First-principles data

MoNbW6 (P4/mmm), Sc replacing Nb, substitution level 1/4 by r²SCAN+SOC => D(E) averaged from about 0.4 eV below to about 0.4 eV above EF 0.390 states/eV per atom
ClCu6O8Y (Fm-3m), neutral missing Cu atom, simulation box of 32 atoms by r2SCAN => D(E) averaged from about 0.4 eV below to about 0.4 eV above EF 0.403 states/eV per atom
Cu2ZnSnSe2Te2 (Fmm2), neutral Zn-on-Cu antisite, 32-atom cell by PBEsol => D(E) averaged from about 0.4 eV below to about 0.4 eV above EF 0.205 states/eV per atom
AlIr2Zn (P4/mmm), neutral Al on the Zn site, simulation box of 32 atoms by r²SCAN+D3(BJ)-ATM => D(E) averaged from about 0.4 eV below to about 0.4 eV above EF 0.227 states/eV per atom
ordered Mg2.5Zn0.5Ag (Pbam), Cu replacing Zn, substitution level 1/4 by HSE06 => D(E) averaged from about 0.4 eV below to about 0.4 eV above EF 0.255 states/eV per atom
ZrTaAu8 (Cmmm) by rev-vdW-DF2 => D(E) averaged from about 0.4 eV below to about 0.4 eV above EF 0.524 states/eV per atom
B2 CuPd, Pb replacing Pd, substitution level 1/16 by HSE06 (remark: doubtful) => D(E) averaged from about 0.4 eV below to about 0.4 eV above EF 0.212 states/eV per atom
Pd9Y2Zr (P4/mmm) by r²SCAN+D3(BJ)-ATM+SOC => D(E) averaged from about 0.4 eV below to about 0.4 eV above EF 0.337 states/eV per atom
Ta2TiW3 (P4/mmm), Mo replacing Ta, substitution level 1/8 by PBEsol => D(E) averaged from about 0.4 eV below to about 0.4 eV above EF 0.966 states/eV per atom
Au3Ga4PdY2 (C222), Pb replacing Ga (site 2 of 3), substitution level 1/12 by r²SCAN+SOC => D(E) averaged from about 0.4 eV below to about 0.4 eV above EF 0.444 states/eV per atom
MgPtP (Pmc21) by r²SCAN+SOC => D(E) averaged from about 0.4 eV below to about 0.4 eV above EF 0.207 states/eV per atom
AlB2-type ytterbium diboride by PBEsol => D(E) averaged from about 0.4 eV below to about 0.4 eV above EF 2.870 states/eV per atom
Ge3SrZn4 (P4/mmm) by HSE06 => D(E) averaged from about 0.4 eV below to about 0.4 eV above EF 0.173 states/eV per atom
Cu3O2Se2Sr2 (I4/mmm), neutral missing Cu atom (4-fold site), simulation box of 36 atoms by PBEsol (remark: doubtful: a missing or small moment may come from starting with too little spin, or none) => D(E) averaged from about 0.4 eV below to about 0.4 eV above EF 0.295 states/eV per atom
Zr4PtCu (P4/mmm), neutral Cu vacancy, 24-atom cell by r²SCAN+SOC => D(E) averaged from about 0.4 eV below to about 0.4 eV above EF 0.720 states/eV per atom
CuSrZn (P-62m) by LDA => D(E) averaged from about 0.4 eV below to about 0.4 eV above EF 0.587 states/eV per atom